In2GaAlO6 (space group Cm), -1% biaxial strain in the (001) plane; DFT (PBEsol); cell volume per atom: 11.5 Å^3/atom
orthorhombic Ge₃Si (space group Pmn2₁), uniaxially strained by -0.75% along [001]; GFN1-xTB (tight binding); E(ε) − E(0): 0.407 meV/atom; uniaxial stress (+ tensile, − compressive): -0.742 GPa
wurtzite MgO; HSE06@PBE; calculated bandgap: 5.07 eV; vs expt.: MgO (rock-salt, Fm-3m): band gap = 7.8 eV (approximate)
orthorhombic TiPO₄ (space group Cmcm), -1% biaxial strain parallel to (010); PBE+U; calculated bandgap: 0.00 eV